We ran LDA on Sn6SbAs7 (R-3, #148) and found that its spin-fluctuation repulsion μs is 0.04.
We ran LDA on Zr7N6H2 (R-3m) and found that its spin-fluctuation repulsion μs is 0.05.
We ran LDA on YTc4Si2 (Cmmm) and found that its spin-fluctuation repulsion μs is 0.16.
We ran LDA on ScTiNi2 (P4/mmm) and found that its spin-fluctuation repulsion μs is 0.22.